Simulation summary

| Compound | Symmetry | System | Method | Remark | Result |
|---|---|---|---|---|---|
| HfSiO4 | I41/amd | Y on Hf's site next to interstitial H, charge -1, spin 1/2, about C1 symmetry, nucleus: O with 1 Si at 1.64 Å and 2 Hf at 2.12 to 2.28 Å, 2.02 Å from the atom with the most spin | hybrid DFT (HSE06) | this charge is never the stable one | ¹⁷O hyperfine coupling (A_xx + A_yy + A_zz)/3 -37.3 MHz; ¹⁷O dipolar hyperfine coupling T (A∥ = a_iso + 2T) -13.6 MHz; C_Q(¹⁷O) -2.73 MHz; asymmetry parameter η 0.70; Voronoi atomic spin population ρ 0.075 electrons; PAW-sphere s spin population of the atom 0.005 electrons |
| HfO4Zr | #7 | Mg(Hf)–Ta(Hf), polar orthorhombic phase, Hf and Zr in alternate (001) planes, charge 0, spin 1/2, about C1 symmetry, nucleus: O with 2 Hf at 2.02 to 2.21 Å and 1 Zr at 2.17 Å, 2.62 Å from the atom with the most spin | hybrid DFT (HSE06) | - | ¹⁷O hyperfine coupling (A_xx + A_yy + A_zz)/3 -11.9 MHz; ¹⁷O dipolar hyperfine coupling T (A∥ = a_iso + 2T) -10.9 MHz; C_Q(¹⁷O) 1.90 MHz; asymmetry parameter η 0.59; Voronoi atomic spin population ρ 0.061 electrons; PAW-sphere s spin population of the atom 0.002 electrons |
| alpha-Al2O3 | R-3c | Zn on Al's site next to Zn on Al's site, charge -1, spin 1/2, about C1 symmetry, nucleus: O with 3 Al at 1.82 to 1.92 Å and 1 Zn at 1.95 Å, 2.65 Å from the atom with the most spin | PBEsol on HSE06 geometries | HSE06, which gave the structure, may spread the hole too far | ¹⁷O hyperfine coupling (A_xx + A_yy + A_zz)/3 -2.62 MHz; ¹⁷O dipolar hyperfine coupling T (A∥ = a_iso + 2T) -3.79 MHz; C_Q(¹⁷O) 2.13 MHz; Voronoi atomic spin population ρ 0.021 electrons |
| monoclinic HfO2 | - | F(O)–Si(Hf), charge 0, spin 1/2, on the O site with 3 Hf at a mean 2.08 Å, about C1 symmetry, nucleus: O with 1 Si at 1.72 Å and 2 Hf at 2.12 to 2.13 Å, 1.72 Å from the atom with the most spin | hybrid DFT (HSE06) | - | ¹⁷O hyperfine coupling (A_xx + A_yy + A_zz)/3 -34.5 MHz; ¹⁷O dipolar hyperfine coupling T (A∥ = a_iso + 2T) -8.14 MHz; Voronoi atomic spin population ρ 0.049 electrons; PAW-sphere s spin population of the atom 0.004 electrons; net p-electron spin within the atom's projector augmented-wave sphere 0.036 electrons |
| monoclinic ZrO2 | P21/c | Ni on Zr's site, charge +1, spin 1/2, about C1 symmetry, nucleus: O with 3 Zr at 2.05 to 2.19 Å, 2.83 Å from the atom with the most spin | PBEsol on HSE06 geometries | a lower, rearranged state exists | ¹⁷O hyperfine coupling (A_xx + A_yy + A_zz)/3 -4.08 MHz; ¹⁷O dipolar hyperfine coupling T (A∥ = a_iso + 2T) -8.40 MHz; C_Q(¹⁷O) 0.82 MHz; Voronoi atomic spin population ρ 0.053 electrons |
| MgO | - | Ga(Mg)–H(i), charge +1, spin 1/2, about C4v symmetry, nucleus: O with 5 Mg at 2.11 to 2.20 Å and 1 Ga at 2.12 Å, 2.56 Å from the atom with the most spin, mean of 4 alike | hybrid DFT (HSE06) | this charge is never the stable one | ¹⁷O hyperfine coupling (A_xx + A_yy + A_zz)/3 -78.5 MHz; ¹⁷O dipolar hyperfine coupling T (A∥ = a_iso + 2T) -12.3 MHz; C_Q(¹⁷O) -1.84 MHz; asymmetry parameter η 0.29; Voronoi atomic spin population ρ 0.076 electrons; PAW-sphere s spin population of the atom 0.009 electrons |
| A-La2O3 | - | Hf(La)–Hf(La), charge +1, spin 1/2, about C1 symmetry, nucleus: O with 1 Hf at 2.02 Å and 3 La at 2.46 to 2.72 Å, part of the defect, 2.02 Å from the atom with the most spin | hybrid DFT (HSE06) | this charge is never the stable one | ¹⁷O hyperfine coupling (A_xx + A_yy + A_zz)/3 -9.32 MHz; ¹⁷O dipolar hyperfine coupling T (A∥ = a_iso + 2T) -1.05 MHz; C_Q(¹⁷O) 0.93 MHz; asymmetry parameter η 0.64; Voronoi atomic spin population ρ 0.009 electrons; PAW-sphere s spin population of the atom 0.001 electrons |
| low quartz (O2Si) | - | Tc(Si), charge 0, spin 1/2, about C2 symmetry, nucleus: O with 2 Si at 1.61 to 1.62 Å, 3.44 Å from the atom with the most spin, mean of 2 alike | DD-PBE0 on HSE06 geometries | the ground state is unsure | ¹⁷O hyperfine coupling (A_xx + A_yy + A_zz)/3 -0.05 MHz; ¹⁷O dipolar hyperfine coupling T (A∥ = a_iso + 2T) -0.23 MHz; C_Q(¹⁷O) -5.42 MHz; Voronoi atomic spin population ρ 0.000 electrons |
| rutile (O2Ti) | - | Al(Ti)–F(O), charge +1, spin 1/2, about C1 symmetry, nucleus: O with 1 Al at 1.94 Å and 2 Ti at 2.16 to 2.17 Å, with the most spin | r2SCAN on HSE06 geometries | in a test radical the isotropic part was over 25% off the all-electron value | ¹⁷O hyperfine coupling (A_xx + A_yy + A_zz)/3 -98.6 MHz; ¹⁷O dipolar hyperfine coupling T (A∥ = a_iso + 2T) -119 MHz |
| monoclinic Ga2O3 | - | Ti(Ga)–H(i), charge +1, spin 1/2, on the Ga site with 6 O at a mean 2.00 Å, about C1 symmetry, nucleus: O with 2 Ga at 1.83 to 1.93 Å and 1 Ti at 1.99 Å, 1.99 Å from the atom with the most spin | PBEsol on HSE06 geometries | - | ¹⁷O hyperfine coupling (A_xx + A_yy + A_zz)/3 1.98 MHz; ¹⁷O dipolar hyperfine coupling T (A∥ = a_iso + 2T) -2.42 MHz; C_Q(¹⁷O) -3.63 MHz; Voronoi atomic spin population ρ 0.018 electrons |
| C-type O3Y2 | - | Al(Y)–Zr(Y), charge 0, spin 1/2, on the Y site with 6 O at a mean 2.28 Å and the Y site with 6 O at a mean 2.28 Å, about C1 symmetry, nucleus: O with 1 Al at 1.83 Å and 3 Y at 2.40 to 2.46 Å, 2.42 Å from the atom with the most spin | PBEsol on HSE06 geometries | - | ¹⁷O hyperfine coupling (A_xx + A_yy + A_zz)/3 -22.2 MHz; ¹⁷O dipolar hyperfine coupling T (A∥ = a_iso + 2T) -1.16 MHz; C_Q(¹⁷O) -2.14 MHz; Voronoi atomic spin population ρ 0.041 electrons |
| O4SiZr | #141 | Al(Si)–V(O), charge 0, spin 1/2, about Cs symmetry, nucleus: O with 1 Si at 1.63 Å and 2 Zr at 2.07 to 2.28 Å, 5.51 Å from the atom with the most spin | DD-PBE0 on HSE06 geometries | - | ¹⁷O hyperfine coupling (A_xx + A_yy + A_zz)/3 -11.0 MHz; ¹⁷O dipolar hyperfine coupling T (A∥ = a_iso + 2T) -0.86 MHz; C_Q(¹⁷O) -2.99 MHz; Voronoi atomic spin population ρ 0.006 electrons |